Calculations on Ag2CdGeS4 in Pna2_1 with DFT-r2SCAN yield a frequency-pressure slope of the highest phonon mode of 6.7 cm-1/GPa, a mode Grüneisen parameter γ(ω_max) of 0.99, a smallest Gruneisen parameter of phonon modes at 50 cm-1 and above of 0.1 and a bulk modulus of 58 GPa.

With DFT-r2SCAN, we obtain for ZrSnTe in P4/nmm a frequency-pressure slope of the highest phonon mode of 4.0 cm-1/GPa, a mode Grüneisen parameter γ(ω_max) of 1.67, a smallest Gruneisen parameter of phonon modes at 50 cm-1 and above of 1.2 and a bulk modulus of 88 GPa.

With DFT-r2SCAN, we obtain for α-trizinc bis(orthophosphate) a frequency-pressure slope of the highest phonon mode of -4.6 cm-1/GPa, a mode Grüneisen parameter γ(ω_max) of -0.12 and a bulk modulus of 30 GPa.

In experiments on FeSi2 (P4/mmm), the bulk modulus is 182 GPa (α). With DFT-r2SCAN, we obtain for iron disilicide in P4/mmm a frequency-pressure slope of the highest phonon mode of 4.3 cm-1/GPa, a mode Grüneisen parameter γ(ω_max) of 1.49, a smallest Gruneisen parameter of phonon modes at 50 cm-1 and above of 1.03 and a bulk modulus of 193 GPa.